Calculations on Ba2O6SnZr (#225) (at 3 GPa) with HSE06+BSE yield a binding energy of the first direct exciton of 0.476 eV and a n_BSE(589 nm) of 2.150.
With r2SCAN0, we obtain for Ga2S3Se2 (#12) a calculated band gap of 2.53 eV.